Computed values

Q: What does LDA give for a sheet of GeSb2Te4 (remark: doubtful)?
A: The CBM depth below vacuum is 4.49 eV.